Simulation summary

Formula, Symmetry, Case, Functional, Remark, Log10 of the defect's own diffusion coefficient in cm²/s at 300 °C (along c)
TiSi2, Fddd, "Ti vacancy, with a the shortest axis and c the longest", r2SCAN + transition-state theory with r2SCAN vibrations, this method missed its lab check on diffusion in compounds, -33.9
calcium silicide CaSi, "Cmcm, No. 63", Ca_Si-V_Si pair, PBEsol + transition-state theory with r2SCAN vibrations, the same calculation in r2SCAN missed its lab check on diffusion in compounds, -15.9